Simulation summary

compound  space group  method  ΔEf [eV per atom]
AlRbH₂  Cmcm, no. 63  HSE06  -0.21